Within optB88-vdW, YCuSnSe3 (space group Ama2, No. 40) (remark: doubtful: it includes the strain energy of another functional's geometry) is found to have a formation energy from the elements of -1.0 eV per atom.
Within HSE06, B1 hafnium carbide (remark: doubtful: it includes the strain energy of another functional's geometry) is found to have a formation energy from the elements of -1.1 eV per atom. As measured, it has a formation enthalpy of -230.3 kJ/mol (B1, 298 K).
Within PBEsol, InAlGe2 (space group P4/mmm, No. 123) is found to have a formation energy from the elements of 0.1 eV per atom.
AuAgSn (space group P4/nmm, No. 129) was studied in HSE06, where its formation energy from the elements equals -0.1 eV per atom.